DFT results

Crystal & System & Functional & dNN(Ag–Ge) at q = -2 [Å] & Δr(Ag) from the lattice site, q = -2 [Å] \\
\hline
diamond-cubic Ge & substitutional Ag impurity (AgGe) & HSE & 2.41 & 0.04 \\